- molybdenum monocarbide (MoC) (P-6m2), vacancy-mediated Al diffusion, substituting for C, as a complex with a vacant C site: optB86b-vdW on r2SCAN geometries (remark: not checked against measurements; an upper bound; activation energies built on it missed their lab check) migration barrier (within the (001) plane) 2.24 eV, upper bound on the migration barrier (in all three dimensions) 4.79 eV, top of the highest hop in which the guest moves (above the lowest guest-vacancy pair) 0.91 eV